compound	symmetry	case	functional	remark	formation energy [eV/atom]
TaW5Re	Fmm2, no. 42	-	HSE06	-	0.0
W2Co2Ni3	Cmmm, no. 65	-	r²SCAN+rVV10	doubtful: it includes the strain energy of another functional's geometry	0.1
La2Mg6SiGe	Amm2, no. 38	-	PET-OMat-S (machine-learned potential)	-	-0.3
CaLaGdCu6	P6/mmm	-	PBEsol	-	-0.1
Ni2CuAl5	Imm2, no. 44	-	SevenNet-l3i5 (machine-learned potential)	-	-0.3
AgBiTe2	R-3m	started as P-3m1	HSE06	doubtful: it includes the strain energy of another functional's geometry	-0.2
4H-NbSe2	P-6m2, no. 187	-	SCAN+rVV10	doubtful: it includes the strain energy of another functional's geometry	-0.9
TiVCSi	P-3m1	-	PBEsol	-	-0.8
AgSbF4	P4/mmm, no. 123	-	HSE06	-	-1.9
Ag2TcF6	P-3m1, no. 164	-	LDA	doubtful: it includes the strain energy of another functional's geometry	-1.7
MnFeHfSi2	I-4m2, no. 119	-	PBEsol	-	-0.6
Ca8CoNi3	Pm, no. 6	-	PBEsol	-	-0.1